DFT results

[HSE06 hybrid DFT] SbAs3S4F6 (Pbcm): computed bandgap energy = 3.18 eV
[MS2] CaAu4ZnIn (I-4m2): atomic volume = 18.9 Å3/atom
[r2SCAN+rVV10] ordered Hg0.5Cd0.5Te (I-42d): atomic volume = 34.7 Å3/atom
[r2SCAN+D4] Bi2O2Se (I4/mmm): incompressibility = 90 GPa
[vdW-DF3-opt2] H6Li2N2Te (C2/m): magnetic moment per atom = 0.00 Bohr magnetons per atom
[r2SCAN meta-GGA] SrTi3O7 (strontium titanium oxide) (P21/m), (100) surface plane: ionization energy = 5.52 eV
[rev-vdW-DF2] SrPbS4 (strontium lead sulfide) (P4/nbm): ΔH_f = -0.95 eV/atom
[r2SCAN meta-GGA] Y2AgGa intermetallic (Fm-3m), (331) surface plane: specific surface energy = 1.20 J/m²
[derived from a search for surface states (r2SCAN)] ordered In0.5Al0.5P (Pmn21) (remark: may differ on a face or cut of like energy): bulk bandgap retention at the surface with a semilocal functional = 83 %
[HSE06 hybrid DFT] Cs3MgI5 (cesium magnesium iodide) (I4/mcm): computed minimum direct band gap = 4.65 eV
[r2SCAN+U] Mg2Ni2Ta2O9 (P3c1): shear elastic modulus = 81 GPa, E = 212 GPa
[r2SCAN meta-GGA] La7MoO32SnTa7 (100) (P1): specific surface energy = 0.90 J/m²